Calculations on Pb2ScUS6 in P21/c with r2SCAN yield a DOS effective mass md* of the conduction band of 1.7 m_e, an effective density of states for electrons at room temperature of 5.7e+19 per cm³, an energy difference from the first conduction band to the next with the same spin of 0.00 eV, a hole density-of-states effective mass of 19 m_e, an effective DOS Nv (T = 300 K) of 2.1e+21 per cm³ and a VB1–VB2 splitting in the spin channel of the VBM of 0.00 eV.
With r2SCAN+rVV10, we obtain for C7H16N2O4 in P21 a hole effective mass along the a axis of 1.7 m_e and a mh* along b of 11 m_e.
Calculations on ordered W₀.₅Mo₀.₅Rh₃ in P-6m2 with r2SCAN yield a N(EF) with SOC of 0.81 per eV per atom.
With r2SCAN+rVV10, we obtain for C₆H₈GdNO₉S in P-1 a paramagnetic Curie–Weiss temperature of 0.61 K.
Calculations on Mn2PtGe in P4/mmm with r2SCAN yield a DOS at EF of 0.42 per eV per atom.
Calculations on Al₂Nb₂Zr in P4/mbm with r2SCAN yield a CIELAB lightness L* of 75, a redness (a*) of 0.00, a CIELAB yellow-blue coordinate b* of -1 and a chroma C* of 1.
Calculations on LaYNi2 in Amm2 with r2SCAN yield a volume-specific absorption cross-section σ_abs/V of a small sphere in H₂O (400–700 nm) of 16 μm²/μm³ and a volume-specific absorption cross-section σ_abs/V of a small sphere in H₂O (700–1350 nm) of 5.9 μm²/μm³.
Calculations on YScPd14 in P4/mmm with r2SCAN yield an interband ε2 at 0.5 eV of 78, an interband ε2 at 0.75 eV of 62, an interband ε2 at 1 eV of 43, an interband ε2 at 1.25 eV of 29, an interband ε2 at 1.5 eV of 22 and an interband ε2 at 2 eV of 18.